Calculated properties

PET-OMAD-S (machine-learned potential) run on monoclinic VTa3C4 [P2_1/m, No. 11], under biaxial strain of +2% in the (001) plane, other dimensions fixed finished: E_strain = 16.85 meV/atom, average in-plane stress (σ_xx + σ_yy)/2 (tensile > 0) = 12.46 GPa